Calculated properties

We ran PBEsol on AgZnPS₄ [No. 82] and found that its hole mass (harmonic mean over directions) is 0.725 m_e, its shear modulus (Hill average) is 17.56 GPa, its Young's modulus (Hill average) is 46.07 GPa, its elastic constant C11 is 57.76 GPa and its elastic constant C12 is 23.37 GPa. When In₂AlGa₅B₂P₁₀ [No. 8] is calculated with r2SCAN, the hole mass (harmonic mean over directions) is 0.293 m_e. When Fr2HCl [R-3m] is calculated with r2SCAN (remark: doubtful), the hole mass (harmonic mean over directions) is 3.335 m_e. We ran r2SCAN on BaSr₃S₄ [No. 123] and found that its hole mass (harmonic mean over directions) is 0.582 m_e. We ran r2SCAN+D4 on Al₅GaSi₆P₆ [No. 8] and found that its hole mass (harmonic mean over directions) is 0.317 m_e and its energy of mixing from AlSiP and GaSiP in the R3m structure is -2.547 meV/atom. When Ti3Fe5RuSi2Ge [Cm] is calculated with BEEF-vdW (remark: doubtful: the gap is so narrow that the bands may be inverted), the hole mass (harmonic mean over directions) is 0.313 m_e. We ran LDA on InAt₃ [No. 12] and found that its hole mass (harmonic mean over directions) is 0.976 m_e. We ran PBEsol on Cs₂Tl₃Br₅ [No. 12] (remark: doubtful) and found that its hole mass (harmonic mean over directions) is 1.228 m_e.